Compound, Symmetry, System, Functional, Result
Cs2UBr6 (dicesium uranium hexabromide), Fm-3m, "(111)-oriented surface, 19.1 Å thick", PBEsol, net spin moment 0.22 μB per atom
Ca2 Sr1 Zn2, Cmmm, -, r²SCAN, volume 31.8 Å³ per atom
(100) Br4 Cs2 I2 Sn1 surface, I4/mmm, 11.9 Å thick, HSE06, IP 6.99 eV
TiSe2 (titanium(IV) selenide), C2/m, "substitutional Ta on the Ti site (Ta_Ti), 1 of 12 replaced", GFN1-xTB (tight binding), density of electronic states g(E) within roughly 0.4 eV on either side of the Fermi level 1.718 states/eV per atom
La4 Ni3 Pb4, R3, "neutral Ni on the Pb site (Ni_Pb) (7-fold site), periodic cell with 33 atoms", PBEsol+DMFT, largest screened d-shell local moment in the paramagnetic phase 0.105 μB; instantaneous d-shell moment (maximum over sites) 1.016 μB
ThAsS, P4/nmm, "neutral S vacancy, 24-atom cell", r²SCAN, mean outward NN displacement Δr around the defect 0.022 Å; maximum host-atom displacement 0.034 Å
YPdZnGe2, I-4m2, "neutral Zn vacancy, 25-atom cell", HSE06, density of electronic states g(E) within roughly 0.4 eV on either side of the Fermi level 0.223 states/eV per atom
BaAuSbTe3, P21/m, "(010) surface, 8.9 Å film", vdW-DF2, theoretical E_gap 0.75 eV